First-principles data

We ran DFT (r2SCAN) on an O atom (bonded to 1 Ga and 3 Zn; 3.89 Å from the defect) at an O vacancy (charge +2; the missing O was bonded to 2 In and 1 Zn; nearest metals In at 2.2 Å, Zn at 2.5 Å, Ga at 2.9 Å, In at 3.4 Å and Zn at 3.5 Å) in a-InGaZnO4 model prepared by cooling at 3 K/ps (remark: not checked against measurements; a learned potential made the glass; without the cell's charged background, about 0.2 eV higher per unit of positive charge; with the core hole its sign may differ) and found that its initial-state O 1s binding-energy shift (relative to its element's mean in the defect-free film) is 0.33 eV and its initial-state O 1s binding-energy shift (relative to the same atom without the defect) is 0.03 eV.

We ran DFT (r2SCAN) on an O atom (bonded to 3 In and 1 Zn; 2.63 Å from the defect) at interstitial H (charge -1; as a hydroxyl; nearest metals Zn at 2.3 Å, In at 2.6 Å, In at 2.7 Å, In at 3.0 Å and In at 3.0 Å) in amorphous In-Ga-Zn oxide (In:Ga:Zn = 2:1:1) (remark: not checked against measurements; a learned potential made the glass; it may ionize in a larger cell; metals trap two of the electrons, and in HSE06 such forms are almost never as stable as charge +1; without the cell's charged background, about 0.2 eV higher per unit of positive charge; with the core hole its sign may differ) and found that its initial-state O 1s binding-energy shift (relative to its element's mean in the defect-free film) is 0.03 eV and its initial-state O 1s binding-energy shift (relative to the same atom without the defect) is -0.18 eV.

When an O atom (bonded to 1 Ga and 2 Zn; 3.99 Å from the defect) at interstitial H (charge -1; as a hydroxyl; nearest metals Ga at 2.5 Å, Ga at 2.5 Å, Zn at 2.9 Å, Ga at 3.0 Å and Ga at 3.2 Å) in amorphous gallium zinc oxide with an atomic Ga:Zn ratio of 2:1 is calculated with DFT (r2SCAN) (remark: not checked against measurements; a learned potential made the glass; metals trap two of the electrons, and in HSE06 such forms are almost never as stable as charge +1; includes a lasting rearrangement of the glass; without the cell's charged background, about 0.2 eV higher per unit of positive charge; with the core hole its sign may differ), the initial-state O 1s binding-energy shift (relative to its element's mean in the defect-free film) is -0.23 eV and the initial-state O 1s binding-energy shift (relative to the same atom without the defect) is -0.03 eV.

When an O atom (bonded to 2 In and 1 Ga; 3.10 Å from the defect) at interstitial H (charge -1; as a hydroxyl; nearest metals Zn at 2.5 Å, Zn at 2.5 Å, In at 2.6 Å, In at 2.9 Å and In at 3.0 Å) in amorphous InGaZnO_x (In/Ga/Zn molar ratio 4/2/3) is calculated with DFT (r2SCAN) (remark: not checked against measurements; a learned potential made the glass; it may ionize in a larger cell; metals trap two of the electrons, and in HSE06 such forms are almost never as stable as charge +1; without the cell's charged background, about 0.2 eV higher per unit of positive charge; with the core hole its sign may differ), the initial-state O 1s binding-energy shift (relative to its element's mean in the defect-free film) is -0.64 eV and the initial-state O 1s binding-energy shift (relative to the same atom without the defect) is -0.96 eV.

When an O atom (bonded to 3 Ga; 3.97 Å from the defect) at an O vacancy holding one H (charge +1; as H on metal; the missing O was bonded to 4 Ga; nearest metals Ga at 1.8 Å, Ga at 2.1 Å, Ga at 2.2 Å, Ga at 2.3 Å and Ga at 3.4 Å) in amorphous Ga2O3 is calculated with DFT (r2SCAN) (remark: not checked against measurements; a learned potential made the glass; without the cell's charged background, about 0.2 eV higher per unit of positive charge; with the core hole its sign may differ), the initial-state O 1s binding-energy shift (relative to its element's mean in the defect-free film) is -0.42 eV and the initial-state O 1s binding-energy shift (relative to the same atom without the defect) is 0.29 eV.

When an O atom (neighbours Ga at 1.86 Å (which has 5 O), Ga at 1.88 Å (4 O), Zn at 2.13 Å (5 O)) in amorphous InGaZnO_x (In/Ga/Zn molar ratio 2/2/1) (defect-free, quenched sample 2) is calculated with DFT (r2SCAN) (remark: not checked against measurements; a learned potential made the glass), the initial-state O 1s binding-energy shift (relative to its element's mean in the defect-free film) is -0.74 eV.

When the model's only O atom bonded to two Ga and one Hf in the amorphous InGaZnO4 in a stack of amorphous HfO2/amorphous InGaZnO4 heterostructure is calculated with PBEsol on HSE06 geometries (remark: atoms' shifts narrowly missed their lab check; one small model of the interface), the initial-state O 1s binding-energy shift (relative to the mean line inside the amorphous InGaZnO4) is -0.15 eV.

When an O atom (bonded to 3 Ga; to 2 In and 2 Ga without the defect; 1.57 Å from the defect) at an O vacancy (charge +2; the missing O was bonded to 1 In and 2 Ga; nearest metals In at 2.1 Å, Ga at 2.2 Å, Ga at 2.3 Å, Ga at 2.7 Å and Ga at 3.2 Å) in amorphous indium gallium oxide with an atomic In:Ga ratio of 1:1 is calculated with DFT (r2SCAN) (remark: not checked against measurements; a learned potential made the glass; includes a lasting rearrangement of the glass; without the cell's charged background, about 0.2 eV higher per unit of positive charge; with the core hole its sign may differ), the initial-state O 1s binding-energy shift (relative to its element's mean in the defect-free film) is 0.39 eV and the initial-state O 1s binding-energy shift (relative to the same atom without the defect) is -0.36 eV.

When an O atom (bonded to 2 In and 2 Zn; to 2 In, 1 Ga and 1 Zn without the defect; 2.95 Å from the defect) at an O vacancy (charge +2; the missing O was bonded to 3 In and 1 Zn; nearest metals In at 2.4 Å, In at 2.6 Å, Zn at 2.6 Å, In at 2.7 Å and In at 3.3 Å) in amorphous InGaZnO_x (In/Ga/Zn molar ratio 4/1/1) is calculated with DFT (r2SCAN) (remark: not checked against measurements; a learned potential made the glass; without the cell's charged background, about 0.2 eV higher per unit of positive charge; with the core hole its sign may differ), the initial-state O 1s binding-energy shift (relative to its element's mean in the defect-free film) is 0.15 eV and the initial-state O 1s binding-energy shift (relative to the same atom without the defect) is 0.21 eV.

When an O atom (bonded to 1 In, 2 Ga and 1 Zn; to 1 In and 2 Ga without the defect; 3.32 Å from the defect) at an O vacancy (charge 0; the missing O was bonded to 1 In, 1 Ga and 2 Zn; nearest metals In at 1.5 Å, Zn at 2.2 Å, Zn at 2.3 Å, Ga at 2.7 Å and Zn at 3.5 Å) in amorphous In-Ga-Zn oxide (In:Ga:Zn = 1:1:2) is calculated with DFT (r2SCAN) (remark: not checked against measurements; a learned potential made the glass; with the core hole its sign may differ), the initial-state O 1s binding-energy shift (relative to its element's mean in the defect-free film) is 0.87 eV and the initial-state O 1s binding-energy shift (relative to the same atom without the defect) is 0.10 eV.

We ran DFT (r2SCAN) on an O atom (neighbours Ga at 1.84 Å (which has 4 O), Zn at 1.92 Å (4 O), Zn at 2.10 Å (4 O), Zn at 2.21 Å (4 O); 2.52 Å from the defect) at interstitial H (charge -1; as H on metal; nearest metals Zn at 1.7 Å, Zn at 1.8 Å, Ga at 2.5 Å, Zn at 3.1 Å and Ga at 3.3 Å) in amorphous Ga-Zn oxide (Ga:Zn = 1:1) (remark: not checked against measurements; a learned potential made the glass; usually not the lowest form at this charge; without the cell's charged background, about 0.2 eV higher per unit of positive charge; with the core hole its sign may differ) and found that its initial-state O 1s binding-energy shift (relative to its element's mean in the defect-free film) is -0.41 eV and its initial-state O 1s binding-energy shift (relative to the same atom without the defect) is -0.69 eV.

We ran DFT (r2SCAN) on an O atom (bonded to 1 In and 2 Ga; 2.53 Å from the defect) at interstitial H (charge -1; as H on metal; nearest metals In at 1.7 Å, Ga at 2.9 Å, In at 3.0 Å, In at 3.4 Å and In at 3.4 Å) in amorphous InGaZnO_x (In/Ga/Zn molar ratio 3/1/2) (remark: not checked against measurements; a learned potential made the glass; usually not the lowest form at this charge; without the cell's charged background, about 0.2 eV higher per unit of positive charge; with the core hole its sign may differ) and found that its initial-state O 1s binding-energy shift (relative to its element's mean in the defect-free film) is 0.45 eV and its initial-state O 1s binding-energy shift (relative to the same atom without the defect) is -0.10 eV.